Computed values

According to r²SCAN + SOC, p-type transport in monoclinic La2O6ScY (P21/c) has a peak relaxation-time-normalized power factor at 300 K of 18 ×10¹⁰ W/(m K² s), a peak relaxation-time-normalized power factor at 600 K of 24 ×10¹⁰ W/(m K² s) and a peak relaxation-time-normalized power factor at 900 K of 25 ×10¹⁰ W/(m K² s).
According to r2SCAN, the 193Ir Mössbauer spectrum of Sc4Ir2In5 (P2/m) has a QS(Ir) of 3.60 mm/s, an electric field gradient Vzz at Ir of 23.3 ×10²¹ V/m² and an Ir-site field-gradient asymmetry parameter of 0.12.